We ran DD-r²SCAN on N at an interstitial site in baddeleyite (ZrO2) (net spin 1 μB at charge 0 and 0 μB at charge -1, in a metastable form at charge 0) (remark: one charge is never the lowest (negative U)) and found that its (0/-) thermodynamic transition level above the valence band edge is 2.90 eV and its (0/-) thermodynamic transition level below the conduction band edge is 3.12 eV.
We ran RPBE//rev-vdW-DF2 on the reaction NH2NH* → NH2* + NH* on Rh(100) (remark: not checked against measurements) and found that its ΔE of reaction with adsorbates at infinite separation is -1.56 eV.
When an Al atom occupying a Ga lattice site paired with a Li atom occupying a Ga lattice site in wurtzite GaN [P63mc, #186] (charge -1, spin 1/2, about C1 symmetry, nucleus: N with 4 Ga at 1.95 to 1.96 Å, 2.99 Å from the atom with the most spin, the higher in isotropic coupling's size of 2 such) is calculated with r²SCAN on HSE06 geometries (remark: in a test radical the isotropic part was over 25% off the all-electron value), the isotropic part of the nitrogen-14 hyperfine tensor is 4.86 MHz and the dipolar hyperfine coupling T of ¹⁴N (A∥ = A_iso + 2T) is 2.69 MHz.
When a Sr atom occupying a Mo lattice site in 3R-MoS2 [R3m, #160] (with the pure elements as reservoirs) is calculated with r²SCAN+rVV10 with HSE06 band edges (remark: not checked against measurements), the formation energy (E_F = E_g/2) is 3.96 eV and the q minimizing the formation energy E_f(q) at E_F = E_g/2 above the VBM is -1 e.
When a Zr atom occupying a Ga lattice site paired with a missing Ga atom in monoclinic Ga2O3 (on the Ga site with 4 O neighbours at a mean 1.84 Å and the Ga site with 6 O neighbours at a mean 2.00 Å, net spin 1 μB at charge -1 and 0 μB at charge -2, in a metastable form at charge -1 and -2) is calculated with DD-r²SCAN (remark: one charge is never the lowest (negative U)), the mass-weighted atomic displacement between the relaxed -1 and -2 charge states is 2.44 amu^½ Å and the largest single-atom relaxation between charge states -1 and -2 is 0.18 Å.
We ran optB88-vdW on rev-vdW-DF2 geometries on an ordered monolayer of the thiol C18H38S (R-SH → RS* + ½ H2, R = octadecyl) on bare RuAl(110) (5.32 molecules per nm², 2 per cell) (remark: not checked against measurements; r2SCAN+rVV10's magnetism here may be an artefact) and found that its energy change per molecule on reaction of the gas with the uncoated surface (negative if energy is released) is -3.96 eV.
We ran DFT-r2SCAN on H_i near the interfaces of ZrO2 with a SiO2 interlayer on Si(001) (1.4 Å into the amorphous SiO2 from interface 2, the first interface of SiO2 with ZrO2, bonded to 1 O at charge +1, bonded to 3 Zr at charge -1, Fermi level at the VBM of Si, against H2 molecules) (remark: one site in one model; its depth differs with its charge; not checked against measurements) and found that its E^f (q = -1) is 1.16 eV.
We ran r²SCAN+rVV10 on rev-vdW-DF2 geometries on an ordered monolayer of the amine C6H7N (R-NH2 → RNH2*, R = phenyl) on Ta-terminated (0001) face of θ-TaN (3.36 molecules per nm², 1 per cell) (remark: not checked against measurements) and found that its work function Φ of the uncoated substrate is 5.25 eV.
When a Cr atom occupying an Al lattice site in wurtzite AlN (net spin 4 μB at charge -1 and 5 μB at charge -2) is calculated with DFT-HSE06, the mass-weighted atomic displacement between the relaxed -1 and -2 charge states is 1.56 amu^½ Å and the largest single-atom relaxation between charge states -1 and -2 is 0.22 Å.
When an O atom (neighbours Zn at 2.00 Å (which has 4 O), Zn at 2.00 Å (4 O), Zn at 2.06 Å (4 O), Zn at 2.08 Å (3 O), Zn at 2.20 Å (4 O); 4.05 Å from the defect) at an O vacancy holding one H (charge 0; as H on metal; the missing O was bonded to 1 In and 3 Zn; nearest metals Zn at 1.7 Å, Zn at 2.0 Å, Zn at 2.2 Å, In at 2.7 Å and Zn at 3.2 Å) in amorphous In-Zn-O with In:Zn = 1:5 is calculated with DFT-r2SCAN (remark: not checked against measurements; a learned potential made the glass), the oxygen-17 isotropic hyperfine coupling (HFC) is -43.8 MHz, the smallest-magnitude principal value of the ¹⁷O hyperfine tensor is -27.6 MHz, the intermediate-magnitude principal value of the ¹⁷O hyperfine tensor is -27.7 MHz and the principal ¹⁷O hyperfine coupling constant of largest magnitude is -76.0 MHz.
We ran DFT-PBEsol on TiO2 in the rutile structure with Gd on 1 of the Ti sites and H on 1 of the interstitial sites in 16 formula units (lowest arrangement found, stress-free, space group P1, the ideal rutile cell's axes a ≤ b, single domain at 0 K and fixed strain) (remark: the same calculation in r2SCAN+rVV10 missed its lab check; the rutile cell can't hold a distortion that may lower it; the cell is polar, so this may be a frozen ferroelectric's response; undoped rutile TiO2 comes out much too soft) and found that its minimum principal static relative permittivity is 128, its intermediate principal value of the static permittivity tensor is 195 and its largest principal static dielectric constant is 263.
We ran DFT-HSE06 on V_N + F near the Si3N4/Si(001) interface (0.3 Å into the amorphous Si3N4 from interface 1) (remark: one site in one model; the defect moves or rebonds away from this site) and found that its total spin magnetic moment (q = +1) is 1 μB, its length of the shortest bond formed by the F atom, with Si, charge state +1 is 1.586 Å, its Q(F) from IAO analysis, charge state +1 is -0.52 e and its largest atomic Hirshfeld spin population, on Si, charge state +1 is 0.39 μB.